At the BLYP level, wurtzite copper monochloride(10-10) surface [P63mc, no. 186] (slab thickness = 13.2 Å) shows a valence band maximum below the vacuum level of 5.21 eV.

According to revTPSS, a (001) surface slab of zinc diphosphide (ZnP2) (thickness t ≈ 14 Å) has a valence band maximum below the vacuum level of 5.03 eV.

According to LDA, Sn3SeTe2(010) surface [C2/m, no. 12] (slab thickness = 13.1 Å) has a valence band maximum below the vacuum level of 4.67 eV.

According to GGA-PBEsol, GaInNAs(11-20) surface [P3m1, no. 156] (slab thickness = 7.2 Å) has a valence band maximum below the vacuum level of 4.67 eV.

At the GGA-PBE level, phenacite-type trigermanium tetranitride(0001) surface (slab thickness = 7.7 Å) shows a valence band maximum below the vacuum level of 5.96 eV.

At the GGA-PBEsol level, ordered Mg0.5Zn0.5O(001) surface [I41/amd, no. 141] (slab thickness = 10.6 Å) shows a valence band maximum below the vacuum level of 4.53 eV.

At the GGA-PBEsol level, Ge2Si(100) surface [C2/m, no. 12] (H-passivated thin film, t = 11.9 Å) shows a valence band maximum below the vacuum level of 4.37 eV.

According to AM05, AlIn2Sc2N5(010) surface [Imm2, no. 44] (slab thickness = 4.6 Å) has a valence band maximum below the vacuum level of 3.93 eV.

According to HSE, ordered Sn0.5Ge0.5Te(010) surface [Cm, no. 8] (slab thickness = 6.4 Å) has a valence band maximum below the vacuum level of 4.68 eV.

According to HSE06+D3(BJ), Ga3InAs3Sb(010) surface [Cm, no. 8] (slab thickness = 10.4 Å) has a valence band maximum below the vacuum level of 5.22 eV.

At the GGA-PBE level, LuNaO2(001) surface [I41/amd, no. 141] (slab thickness = 7.5 Å) shows a valence band maximum below the vacuum level of 4.38 eV.

At the PBEsol+D3 level, AlGa3P2As2(010) surface [Cm, no. 8] (slab thickness = 8.0 Å) shows a valence band maximum below the vacuum level of 5.23 eV.

Experimentally, ZnO (P63mc) has an ionisation energy of 7.3 eV (n-type, depends on adsorbed gases). At the HSE06@PBE level, the (001) surface of rock-salt ZnO [Fm-3m] (10.8 Å film) shows a valence band maximum below the vacuum level of 6.58 eV.

According to r2SCAN+D3(BJ), a two-dimensional crystal of SnHf2S6 [C2/m, no. 12] (2-layer slab) has a valence band maximum below the vacuum level of 6.89 eV.

At the PBE0@PBE level, the (100) surface of InGa2As3 [Imm2] (8.1 Å film) shows a valence band maximum below the vacuum level of 5.64 eV.

In experiments on Te (P3121), the ionisation energy is 4.9 eV (sum of gap and electron affinity). At the PBEsol+D3(BJ) level, t-tellurium(0001) surface (slab thickness = 17.9 Å) shows a valence band maximum below the vacuum level of 5.13 eV.